First-principles data

Within HSE06, Au3Cu12Zn10Ag2 (Fmm2) (middle pair) is found to have an electronic density of states near the Fermi level (within about 0.4 eV) of 0.248 states/eV per atom.